First-principles data

MACE-MPA-0 (machine-learned potential) predicts that manganese substituting for rhodium (Mn_{Rh}) (12-fold site) in Rh₃CuGa₄ [C2/m, #12] (on 1 of 12 sublattice sites) has a substitutional energy of 1.1 eV.
DFT-PBEsol gives titanium substituting for scandium (Ti_{Sc}) (8-fold site) in Sc₄AgZnGa₂ [R3̄m, #166] (on 1 of 16 sublattice sites) a substitutional energy of 0.7 eV.
DFT (LDA) gives Sb substituting for Cu in Cu3N [Pm-3m] (1 in 24) (remark: doubtful: it includes the strain energy of another functional's geometry) a substitutional energy of 1.4 eV.
WC gives gold substituting for copper (Au_{Cu}) in delafossite YCuO₂ [R3̄m, #166] (on 1 of 7 sublattice sites) (remark: doubtful: it includes the strain energy of another functional's geometry) a substitutional energy of 0.6 eV.
PET-OMat-S (machine-learned potential) gives Pb substituting for Sb in CaPt7Sb2P2 [I4/mmm] (1 in 4) a substitutional energy of 0.5 eV.
DFT-HSE06 predicts that Si substituting for Ge (3-fold site) in La3Co2Ge4 [C2/m] (1 in 12) (remark: doubtful: it includes the strain energy of another functional's geometry) has a substitutional energy of -0.1 eV.
DFT-PBEsol gives arsenic substituting for selenium (As_{Se}) (site 1 of 3) in ordered Cd₀.₇₅Hg₀.₂₅Se [Pmn2₁, #31] (on 1 of 16 sublattice sites) a substitutional energy of 1.8 eV.
DFT-PBEsol gives In substituting for Al in PdAl2 [Fm-3m] (1 in 32) a substitutional energy of 0.6 eV.
optB88-vdW predicts that titanium substituting for iridium (Ti_{Ir}) in rutile-type IrO₂ (on 1 of 8 sublattice sites) (remark: doubtful: it includes the strain energy of another functional's geometry) has a substitutional energy of -6.6 eV.
PET-OMat-S (machine-learned potential) gives aluminum substituting for magnesium (Al_{Mg}) (site 2 of 2) in ordered Mg₀.₆₂₅Zn₀.₃₇₅O [I4/mmm, #139] (on 1 of 10 sublattice sites) a substitutional energy of 1.1 eV.
DFT-HSE06 gives zirconium substituting for hafnium (Zr_{Hf}) in Ca₂HfO₄ [Pbam, #55] (on 1 of 4 sublattice sites) (remark: doubtful: it includes the strain energy of another functional's geometry) a substitutional energy of 0.2 eV.
DFT-r2SCAN predicts that hafnium substituting for yttrium (Hf_{Y}) (next to 12 Si) in Y₂RhSi₃ [P6₃/mmc, #194] (on 1 of 8 sublattice sites) has a substitutional energy of 1.1 eV.
DFT-PBEsol gives Ga substituting for Al (next to 8 Al, 1 Cu, 2 Ti and 1 W) in Ti2WCuAl8 [Amm2] (1 in 24) a substitutional energy of 0.0 eV.
DFT-HSE06 predicts that iron substituting for rhodium (Fe_{Rh}) in BaRh₂P₂ [I4/mmm, #139] (on 1 of 10 sublattice sites) has a substitutional energy of 1.6 eV.
DFT-HSE06 predicts that strontium substituting for potassium (Sr_{K}) in K₂ScRuO₆ [Fm3̄m, #225] (on 1 of 8 sublattice sites) (remark: doubtful: it includes the strain energy of another functional's geometry) has a substitutional energy of -4.3 eV.
optB88-vdW predicts that scandium substituting for magnesium (Sc_{Mg}) (site 2 of 2) in clinopyroxene MgGeO₃ (on 1 of 8 sublattice sites) (remark: doubtful: it includes the strain energy of another functional's geometry) has a substitutional energy of -1.0 eV.
DFT-r2SCAN predicts that antimony substituting for tin (Sb_{Sn}) in Sc₃BSn [R3̄m, #166] (on 1 of 7 sublattice sites) has a substitutional energy of -0.5 eV.
DFT-PBEsol predicts that phosphorus substituting for sulfur (P_{S}) in UOS [P4/nmm, #129] (on 1 of 8 sublattice sites) has a substitutional energy of 1.5 eV.
DFT-HSE06 predicts that manganese substituting for rhodium (Mn_{Rh}) in Rh₃Bi₂S₂ [R3̄m, #166] (on 1 of 12 sublattice sites) (remark: doubtful) has a substitutional energy of -0.1 eV.
SevenNet-l3i5+D3(BJ) (machine-learned potential) predicts that germanium substituting for tin (Ge_{Sn}) in kesterite-type Cu₂ZnSnSe₄ (on 1 of 4 sublattice sites) has a substitutional energy of 0.3 eV.
DFT-PBEsol predicts that manganese substituting for titanium (Mn_{Ti}) in MAX-phase Ti₂GaN (on 1 of 16 sublattice sites) has a substitutional energy of 2.3 eV.
DFT-HSE06 predicts that tin substituting for chromium (Sn_{Cr}) (next to 4 Cr and 4 Ti) in TiCr₂Mn [F4̄3m, #216] (on 1 of 16 sublattice sites) has a substitutional energy of -1.2 eV.
WC predicts that Si substituting for As (site 2 of 2) in a sheet of As2O3 (1 in 8) (remark: doubtful: it includes the strain energy of another functional's geometry) has a substitutional energy of -1.5 eV.
DFT-r2SCAN predicts that bromine substituting for iodine (Br_{I}) (next to 6 Ca) in SrCaNI [P6̄m2, #187] (on 1 of 8 sublattice sites) has a substitutional energy of -0.8 eV.
optB88-vdW gives hafnium substituting for titanium (Hf_{Ti}) (site 1 of 2) in Ti₄Ag₃ [I4/mmm, #139] (on 1 of 20 sublattice sites) (remark: doubtful: it includes the strain energy of another functional's geometry) a substitutional energy of 0.0 eV.
r2SCAN+D4 gives phosphorus substituting for oxygen (P_{O}) in CaOF [C2/m, #12] (on 1 of 8 sublattice sites) a substitutional energy of 3.7 eV.
r2SCAN+D3(BJ) predicts that La substituting for Y in fergusonite YNbO4 [C2/c] (1 in 8) (remark: doubtful: it includes the strain energy of another functional's geometry) has a substitutional energy of 0.6 eV.
DFT-PBEsol gives Au substituting for Ir in Mg2Ir2Si [C2/m] (1 in 12) a substitutional energy of 1.1 eV.
DFT-r2SCAN predicts that cadmium substituting for indium (Cd_{In}) (site 2 of 2) in ordered MgIn₀.₈Ga₀.₂ [P4/mmm, #123] (on 1 of 16 sublattice sites) has a substitutional energy of 0.1 eV.
DFT-PBEsol predicts that niobium substituting for molybdenum (Nb_{Mo}) in Hg₂Mo₂O₇ [P2/c, #13] (on 1 of 8 sublattice sites) (remark: doubtful: this method may have relaxed the cell to another structure than the given one) has a substitutional energy of -0.5 eV.
r2SCAN+D3(BJ) predicts that strontium substituting for barium (Sr_{Ba}) in LiBaAs [P6̄m2, #187] (on 1 of 8 sublattice sites) has a substitutional energy of 0.1 eV.
BEEF-vdW gives Mg substituting for Zn in TiFe4Zn [F-43m] (1 in 4) (remark: doubtful: it includes the strain energy of another functional's geometry) a substitutional energy of 0.1 eV.